Calculated properties

At the DFT (r2SCAN) level, a Zn atom (bonded to 4 O and 1 H; to 4 O without the defect; 1.76 Å from the defect) at an O vacancy holding two H (charge 0; as two H on metals; the missing O was bonded to 2 In and 2 Zn; nearest metals In at 1.9 Å, In at 2.2 Å, Zn at 2.3 Å, Zn at 2.3 Å and Ga at 3.4 Å) in amorphous InGaZnO4 of low density (5.24 g/cm³) (remark: such values missed their lab check; a learned potential made the glass) shows a quadrupole coupling C_Q of ⁶⁷Zn of 28.4 MHz and a field-gradient asymmetry η of 0.89.